F-43m AlSb(110) on P2/c GdTaO4(010); r²SCAN+rVV10; interface separation energy 0.42 J/m²; shortest interatomic distance across the interface 1.84 angstrom; interfacial dipole shift 0.95 eV
Pd (001) deposited on Ti-terminated Ti3AlC2 (0001); r²SCAN+rVV10 (remark: this method failed its lab check); work of interfacial separation per unit area 5.79 J/m²; work of adhesion Wad (at most 2γ_metal) 4.20 J/m²; Young–Dupré contact angle 0 degrees
Pnma PdSi(011) on P212121 BaGeO3(001); r²SCAN+rVV10 (remark: this method failed a lab check: work of separation); interface separation energy 1.24 J/m²
R3m InSe (0001)/C2/c NdNbO4 (010) interface; r²SCAN+rVV10; interface separation energy 0.35 J/m²; shortest interatomic distance across the interface 3.00 angstrom; interfacial dipole shift -0.20 eV